Simulation summary

interstitial H near the interface of amorphous Al2O3 on β-Ga2O3(-201), 4.7 Å into the amorphous Al2O3 from interface 1, bonded to 1 O at charge +1, bonded to 2 Al at charge -1
functional: TASK
remark: one site in one model; shallow levels aren't counted; its depth differs with its charge
stable charge across the gap of β-Ga2O3: 1 e